Y2VIrRh2 (C2/m) by optPBE-vdW => electronic DOS in a window of about ±0.4 eV centered on the Fermi energy 0.644 states/eV per atom, ΔE_mix vs. R-3m Y2VIr3 and R-3m Y2VRh3 -5.355 meV atom⁻¹
In7MgSr2 (P-4m2, no. 115) by HSE06 => electronic DOS in a window of about ±0.4 eV centered on the Fermi energy 0.254 states/eV per atom